Simulation summary

| Crystal | Space group | System | Method | Remark | Defect formation energy [eV] |
|---|---|---|---|---|---|
| FeB-type titanium monosilicide | - | neutral V(Ti) center, 32-atom cell, Si-rich | r2SCAN | - | 1.8 |
| Hg4SnGeSe8 | C2 | neutral Ge-on-Se antisite (site 1 of 4), 28-atom cell, from the pure elements | PET-OMat-S (machine-learned potential) | - | 1.2 |
| InGa2N3 | P3m1, #156 | neutral Ga(N) center (site 1 of 6), 36-atom cell, from the pure elements | LDA | doubtful: it includes the strain energy of another functional's geometry | 5.6 |
| CuPt-ordered InGaAs2 | - | neutral V(As) center (next to 1 Ga and 3 In), 28-atom cell, from the pure elements | PET-OMat-S (machine-learned potential) | - | 1.7 |
| InGaAlN3 | P3m1, #156 | neutral V(N) center (next to 3 Ga and 1 In), 24-atom cell, from the pure elements | LDA | doubtful: it includes the strain energy of another functional's geometry | 3.6 |
| Mn2ZnTe3 | P-3m1, #164 | neutral Mn(Te) center (next to 3 Mn and 3 Zn), 24-atom cell, from the pure elements | PBEsol | - | 1.9 |
| InGaAl2O6 | R3, #146 | neutral Ga(In) center, 40-atom cell, from the pure elements | SevenNet-0 (machine-learned potential) | - | -0.8 |
| Ge2SiN4 | Cc | neutral Ge-on-Si antisite, 28-atom cell, from the pure elements | MACE-MPA-0 (machine-learned potential) | - | 2.2 |
| NiAl5 | Cmmm, #65 | neutral Al(Ni) center, 36-atom cell, Al-rich | optB88-vdW | doubtful: it includes the strain energy of another functional's geometry | 0.1 |
| Ga2PAs | P3m1 | neutral Ga-on-P antisite, 36-atom cell, from the pure elements | MACE-MPA-0 (machine-learned potential) | - | 1.5 |
| B1 lanthanum arsenide | - | neutral O(i) center, 32-atom cell, La-rich | SevenNet-0 (machine-learned potential) | - | -2.5 |
| Ga2AlPAs2 | P3m1, #156 | neutral Al(As) center (next to 3 Al and 1 Ga), 24-atom cell, from the pure elements | PET-MAD-S 1.6+D3(BJ) (machine-learned potential) | - | 3.9 |
| hexagonal-diamond Ge | P63/mmc | neutral O interstitial, under +1.2% of biaxial strain in the (0001) plane, 36-atom cell, from the pure elements | PBEsol | - | -1.5 |
| Ni2SbTe2 | P63/mmc, #194 | neutral V(Te) center, 30-atom cell, from the pure elements | rev-vdW-DF2 | - | 1.8 |
| titanium dioxide | C2221, #20 | neutral V(Ti) center, 36-atom cell, O-rich | r2SCAN | - | 6.0 |
| wurtzite zinc selenide | P63mc, #186 | neutral V(Se) center, under +2% of biaxial strain in the (0001) plane, 36-atom cell, Se-rich | PET-OMat-S (machine-learned potential) | - | 3.4 |
| FeSi-type RuSi | P213 | neutral Ru vacancy, 32-atom cell, Si-rich | PBEsol | - | 0.2 |
| TiTaTe4 | P-3m1, #164 | neutral Ta(Te) center (next to 3 Ta), 24-atom cell, from the pure elements | PET-OMAD-S (machine-learned potential) | doubtful: it includes the strain energy of another functional's geometry | 2.8 |
| Al3PAs2 | Cm, #8 | neutral P(i) center, 36-atom cell, from the pure elements | PET-OMat-S (machine-learned potential) | - | 2.9 |
| ZrTi4N5 | C2/m | neutral Ti vacancy (site 2 of 2), 30-atom cell, from the pure elements | revTPSS | doubtful: it includes the strain energy of another functional's geometry | 3.5 |
| manganese thiochromite | I41/amd, #141 | neutral Cr(Mn) center, 28-atom cell, from the pure elements | SCAN | doubtful: it includes the strain energy of another functional's geometry | 0.7 |
| FeNiB2 | I-4m2 | neutral O interstitial, 32-atom cell, from the pure elements | r2SCAN | doubtful: it includes the strain energy of another functional's geometry | 3.0 |
| W3MoS5Se3 | Cm | neutral S vacancy (site 5 of 5), 24-atom cell, from the pure elements | r2SCAN+rVV10 | doubtful: it includes the strain energy of another functional's geometry | 3.5 |
| Sc3InN4 | Cmmm, #65 | neutral V(Sc) center (site 2 of 2), 32-atom cell, from the pure elements | PBEsol | - | 9.4 |
| Nb6AlSiC4 | P-6m2, #187 | neutral V(Al) center, 48-atom cell, from the pure elements | PBE | - | 2.8 |
| rock-salt lead selenide | Fm-3m, #225 | neutral Pb(i) center, 32-atom cell, Pb-rich | optB86b-vdW | doubtful: it includes the strain energy of another functional's geometry | 2.6 |
| cubic zirconia | - | neutral V(Zr) center, 24-atom cell, Zr-rich | PET-OMat-S+D3(BJ) (machine-learned potential) | - | 16.3 |
| WMoSe2Te2 | P-6m2, #187 | neutral Te(W) center, 24-atom cell, from the pure elements | rev-vdW-DF2 | - | 4.2 |
| InGaPAs | R3m, #160 | neutral P(Ga) center, 28-atom cell, from the pure elements | PBE+D3(BJ) | doubtful: it includes the strain energy of another functional's geometry | 2.3 |
| CoNi2S4 | I41/amd | neutral Ni vacancy, 28-atom cell, from the pure elements | MACE-MPA-0 (machine-learned potential) | - | 2.2 |
| In4GaAs5 | Cm | neutral As vacancy (site 2 of 5), 30-atom cell, from the pure elements | PBEsol | - | 2.2 |
| Bi3SbSeSTe4 | - | neutral Sb(Bi) center (next to 1 Se and 5 Te) in a sheet, 20-atom cell, from the pure elements | PBEsol | - | 0.2 |